DFT results

1. missing O atom near the interface of SiO2 with 4H-SiC(11-20), site in the amorphous SiO2 film, 4.9 Å off interface 1, CN = 2 (Si): HSE06 (remark: one site in one model; a metastable level; not converged with the cell's size; this method missed its lab check; includes rebonding) fixed-geometry +1 → +2 level above the valence-band edge of 4H-SiC 0.01 eV, E_relax after vertical transition (+1 → +2) 2.28 eV, ΔQ (+2/+1) 18.0 amu^½ Å